Calculated properties

r²SCAN run on orthorhombic GaIrSr3 [Pmmn] finished: position of the reflectivity dip = 500 nm, dip reflectance = 40 %
r²SCAN run on tetragonal ErB2C2 [P4/mbm] finished: position of the reflectivity dip = 450 nm, dip reflectance = 21 %
r2SCAN+rVV10 run on Cs3Ag2PdBr9 [P-3m1] finished: position of the reflectivity dip = 400 nm, dip reflectance = 2 %
r2SCAN+rVV10 run on orthorhombic BiSnBa2Sb [Pmmn] finished: position of the reflectivity dip = 400 nm, dip reflectance = 43 %
r²SCAN run on IrB3 [P-6m2] finished: position of the reflectivity dip = 440 nm, dip reflectance = 24 %
r2SCAN+rVV10 run on La6SnS5 [C2/m] finished: position of the reflectivity dip = 520 nm, dip reflectance = 23 %
r2SCAN+rVV10 run on monoclinic AgSe2 [C2/m] finished: position of the reflectivity dip = 400 nm, dip reflectance = 18 %
r²SCAN run on tetragonal Al4Au3CuLa2 [P-4m2] finished: position of the reflectivity dip = 580 nm, dip reflectance = 47 %
r²SCAN run on hexagonal In3Mn2Zr3 [P-62m] finished: position of the reflectivity dip = 420 nm, dip reflectance = 46 %
r²SCAN run on Hf2Ni2Cu2InAl [P-4m2] finished: position of the reflectivity dip = 470 nm, dip reflectance = 37 %
r²SCAN run on cubic AuAgMgSc [F-43m] finished: position of the reflectivity dip = 390 nm, dip reflectance = 34 %
r²SCAN run on cubic AlAg2Mg3 [Fd-3m] finished: position of the reflectivity dip = 460 nm, dip reflectance = 73 %
r2SCAN+rVV10 run on monoclinic La6Sb3P2Se [C2/m] finished: position of the reflectivity dip = 570 nm, dip reflectance = 30 %
r²SCAN run on tetragonal AgIr2Sc3 [P4/mmm] finished: position of the reflectivity dip = 400 nm, dip reflectance = 32 %
r²SCAN run on monoclinic Au2Ag2Mg3 [C2/m] finished: position of the reflectivity dip = 600 nm, dip reflectance = 72 %
r²SCAN run on tetragonal MnCu3S4 [I-42m] finished: position of the reflectivity dip = 660 nm, dip reflectance = 4 %